DFT results

[ωB97M-V//r2SCAN+rVV10] fluorinated α-phase Al2O3(0001) with 15.3 F per square nanometre, ligand transfer F* + AlCl(CH3)2 → CH3* + AlFCl(CH3), which hands CH3 to a top Al atom (originally bonded to 3 O and 3 F), simulation cell with a 1.37 nm² cross-section parallel to the surface (remark: r2SCAN+rVV10 missed its lab check on barriers; a surface atom is also pulled from its site): activation barrier relative to the adsorbed state = 1.68 eV, relative energy of the transition state, with the separated reactants as zero = 1.26 eV, backward barrier from the adsorbed product state = 0.79 eV
[ωB97M-V//r2SCAN+rVV10] Si(001)-(2×1):H at an in-plane strain of −1.5%, reaction SiCl2(g) + H* → SiHCl2* (insertion in a surface bond) at a surface Si atom, cell cross-section 2.29 nm² parallel to the surface (remark: not checked against measurements): activation barrier relative to the adsorbed state = 0.77 eV, ΔE‡ measured from the infinitely separated reactants = 0.27 eV, ΔE‡_rev = 2.08 eV, energetic span δE, max(Ej − Ei) with state j after state i = 0.77 eV
[HSE06-D3(BJ)//r2SCAN+rVV10] α-cristobalite SiO2(101) with 4.9 Q3 silanols (single Si-OH) per nm², reaction O-WCl4* + GeH4 → O-WHCl3* + GeH3Cl (ligand swap with a co-reactant; following O-H* + WCl5 → O-WCl4* + HCl; the grafted W is bonded to one O and one OH of the surface), cell cross-section 1.63 nm² parallel to the surface (remark: not checked against measurements): activation barrier relative to the adsorbed state = 0.94 eV, ΔE‡ measured from the infinitely separated reactants = 0.49 eV, backward barrier from the adsorbed products = 0.60 eV
[rev-vdW-DF2//r2SCAN+rVV10] pristine (100) surface of TiN, reaction C4H12NSi* + H2 → C4H13NSi + H* at a full inhibitor layer of bis(dimethylamino)dimethylsilane (bound by SiMe2(NMe2)2 → SiC4H12N* + C2H6N*; 1.1 per nm²), cell footprint 1.78 nm² (remark: r2SCAN+rVV10 missed its lab check on layers' densities and losses; its electronic state is in doubt; other bonds change too): activation energy from the adsorbed state = 2.24 eV, transition-state level, with the zero of energy at the separated reactants = 2.22 eV, E(adsorbed products) − E(separated reactants) = 0.83 eV, desorption energy E_des of the gas-phase product = 1.03 eV
[HSE06-D3(BJ)//r2SCAN+rVV10] clean Ge(111)-2×2 with adatoms, reaction Si2H6(g) → SiH3* + SiH3* (dissociative adsorption; SiH3 goes to the Ge adatom and SiH3 to the Ge rest atom) at an adatom and the nearest rest atom (bare Ge and bare Ge), 1.66 nm² cell (remark: r2SCAN+rVV10 missed its lab check on barriers): activation barrier relative to the adsorbed state = 0.84 eV, ΔE‡ measured from the infinitely separated reactants = 0.31 eV, ΔE‡_rev = 1.86 eV, energetic span δE, max(Ej − Ei) with state j after state i = 0.84 eV
[rev-vdW-DF2//r2SCAN+rVV10] SnF4(001), ligand transfer F* + BCl3 → Cl* + BFCl2, which hands Cl to a top Sn atom (originally bonded to 6 F), 1.65 nm² cell (remark: r2SCAN+rVV10 missed its lab check on barriers): activation barrier relative to the adsorbed state = 0.54 eV, relative energy of the transition state, with the separated reactants as zero = 0.33 eV, backward barrier from the adsorbed product state = 1.44 eV, max_(i<j) (Ej − Ei) along the reaction path, including desorption = 0.54 eV
[HSE06-D3(BJ)//r2SCAN+rVV10] clean silicon (001) 2×1 surface with one tin atom just beneath the site, reaction SiH2Cl2(g) → SiHCl2* + H* (dissociative adsorption) at the two atoms of one dimer (bare Si and bare Si), cell cross-section 2.36 nm² parallel to the surface (remark: r2SCAN+rVV10 missed its lab check on barriers): activation barrier relative to the adsorbed state = 0.17 eV, ΔE‡ measured from the infinitely separated reactants = -0.35 eV, ΔE‡_rev = 2.12 eV, energetic span δE, max(Ej − Ei) with state j after state i = 0.17 eV
[rev-vdW-DF2//r2SCAN+rVV10] a-TiO2 substrate with 4.1 OH per nm² after the Ru(PhEt)(Et-chd) precursor has reacted with a surface O-H group to give bound O-Ru(PhEt)(Et-chd·H), reaction Ru(PhEt)(Et-chd·H)* + H2 → RuH(PhEt)* + Et-chd·H2, cell footprint 1.46 nm² (remark: not checked against measurements; a higher saddle may lie on the way; a lower path may exist; one patch of a glass that a learned potential made; the precursor's own reaction is doubtful; the saddle may be that of another motion): activation energy from the adsorbed state = 1.30 eV, transition-state level, with the zero of energy at the separated reactants = 1.21 eV
[RPBE//r2SCAN+rVV10] Si(111) surface with all other surface sites capped by H, reaction Cl* + H* → HCl(g) (recombinative desorption) at two neighbouring top atoms (Ge-Cl and Ge-H), cell cross-section 1.15 nm² parallel to the surface (remark: r2SCAN+rVV10 missed its lab check on barriers; a state with two lone dangling bonds may have a lower, spin-polarized form; the saddle may be that of another motion): activation barrier = 1.90 eV, backward barrier from the adsorbed products = 0.02 eV, ΔE‡_overall, largest rise from any state to a subsequent one, desorption step included = 2.01 eV
[optB88-vdW//r2SCAN+rVV10] NH2/NH3-terminated AlN(0001), with NH2 on 3/4 and NH3 on 1/4 of the topmost Al atoms, reaction N-H* + Ru(EtCp)(dmpd) → N-Ru(EtCp)* + Hdmpd (Ru(EtCp)(dmpd) = (2,4-dimethylpentadienyl)(ethylcyclopentadienyl)ruthenium), cell footprint 1.00 nm² (remark: r2SCAN+rVV10 missed its lab check on barriers; a higher saddle may lie on the way; crowded by its periodic images; the polar slab has an unscreened field): activation energy from the adsorbed state = 2.55 eV, transition-state level, with the zero of energy at the separated reactants = 1.57 eV
[r2SCAN+rVV10] Al2SiO5 in non-crystalline form, reaction Si-O + H2O → Si-OH + H-O of one molecule with one Si-O bond, reaction at Si in 4-fold O coordination, cleaving a representative 1.66 Å bond to O that is linked to 1 Si and 2 Al at 106° and 116° to the cleaved bond (remark: barely checked against measurements; a learned potential made the glass; other bonds change too; probably about 0.2 eV too low, to judge by coupled cluster on molecules; the search is unsure in glasses with a metal; the highest of 2 saddles; includes the molecule's move from another atom, where it may react more easily; the attacked bond doesn't fully break; a higher saddle may lie on the way): activation energy Ea from the lowest-energy pre-reaction state at the bond = 2.17 eV
[rev-vdW-DF2//r2SCAN+rVV10] β-Si3N4 (0001) slab with 6.0 surface NH2 and 6.0 surface NH per square nanometer, etch step (*N)2SiF2 + FNO(g) → (*N)SiF3 + *N(NO) (FNO breaking the Si-N back bond; once the site has reacted with 1 HF; the site also has a dative bond to *NH2), simulation cell with a 1.50 nm² cross-section parallel to the surface (remark: r2SCAN+rVV10 missed its lab check on barriers; a lower path may exist): activation barrier relative to the adsorbed state = 0.60 eV, relative energy of the transition state, with the separated reactants as zero = 0.19 eV, activation barrier in the reverse direction = 0.72 eV, highest overall barrier between any state and a later state on the energy profile = 0.60 eV
[RPBE//r2SCAN+rVV10] clean (110) facet of Mo, reaction C2H5S* → C2H4 + SH* at a full inhibitor layer of ethanethiol (bound by EtSH → C2H5S* + ½ H2; 5.9 per nm²), cell footprint 1.54 nm² (remark: r2SCAN+rVV10 missed its lab check on layers' densities and losses): activation energy = 1.24 eV, heat of reaction at the DFT energy level (ΔE), to adsorbed products = 0.84 eV, ΔE_rxn to the separated products = 0.69 eV, desorption energy E_des of the gas-phase product = -0.15 eV
[HSE06-D3(BJ)//r2SCAN+rVV10] hydroxylated m-HfO2(001) (7.6 bridging OH nm⁻²), reaction O-H* + TaCl5 → O-TaCl4* + HCl (first ligand exchange), cell cross-section 1.06 nm² parallel to the surface (remark: r2SCAN+rVV10 missed its lab check on barriers; a lower path may exist): activation barrier relative to the adsorbed state = 0.76 eV, ΔE‡ measured from the infinitely separated reactants = -1.83 eV, ΔE‡_overall, largest rise from any state to a subsequent one, desorption step included = 0.76 eV
[ωB97M-V//r2SCAN+rVV10] bilayer-stepped 4H-SiC(000-1), otherwise H-saturated, reaction C2H2(g) → C2H2* (addition to dangling bonds; one C atom bonds to the bare site) at a bare Si atom at a step's edge, H on an adjacent Si, 2.62 nm² surface cell (remark: r2SCAN+rVV10 missed its lab check on barriers; a lower path may exist): activation barrier relative to the adsorbed state = 0.17 eV, ΔE‡ measured from the infinitely separated reactants = -0.08 eV, ΔE‡_rev = 1.16 eV, energetic span δE, max(Ej − Ei) with state j after state i = 0.17 eV
[rev-vdW-DF2//r2SCAN+rVV10] OH-covered wurtzite ZnO(0001) with 5.6 bridging OH groups per nm², reaction O-H* + O-ZnEt* → (O)2Zn* + C2H6 (later ligand exchange; following O-H* + ZnEt2 → O-ZnEt* + C2H6; the grafted Zn is bonded to one O and one OH of the surface), cell cross-section 1.08 nm² parallel to the surface (remark: r2SCAN+rVV10 missed its lab check on barriers; may be largely strain; the polar slab has an unscreened field): activation barrier = 1.37 eV, backward barrier from the adsorbed products = 0.70 eV
[r2SCAN+rVV10] c(4×4)α reconstruction of clean GaAs(001), reaction AsH3(g) → AsH2* + H* (dissociative adsorption; AsH2 goes to the Ga atom and H to the As atom) at the two atoms of one dimer (bare Ga and bare As), for the centre dimer of a block in a cell of 1.28 nm² (remark: this method missed its lab check on barriers): activation barrier relative to the adsorbed state = 1.18 eV, ΔE‡ measured from the infinitely separated reactants = 0.53 eV, ΔE‡_rev = 1.19 eV
[ωB97M-V//r2SCAN+rVV10] GaN(0001), with three Cl for every four top Ga atoms, etch step *GaCl2 + *N + HF(g) + HF(g) → *GaCl2-F + *N-H + HF(g) (HF splitting its H-F bond over GaCl2 and N, with a second HF as the proton's relay), simulation cell with a 1.05 nm² cross-section parallel to the surface (remark: not checked against measurements; a higher saddle may lie on the way; other bonds change too; the polar slab has an unscreened field; the saddle covers only a later part of the step): activation barrier relative to the adsorbed state = 1.89 eV, relative energy of the transition state, with the separated reactants as zero = 0.92 eV, max_(i<j) (Ej − Ei) along the reaction path, including desorption = 1.89 eV
[optB88-vdW//r2SCAN+rVV10] Ru(0001) with a (2×2) overlayer of 0.25 ML O in hcp hollow sites, reaction SiMe3(NMe2) → SiMe3* + NMe2* (SiMe3(NMe2) = (dimethylamino)trimethylsilane), cell footprint 1.01 nm² (remark: r2SCAN+rVV10 missed its lab check on barriers; a higher saddle may lie on the way): activation energy from the adsorbed state = 0.68 eV, transition-state level, with the zero of energy at the separated reactants = -0.35 eV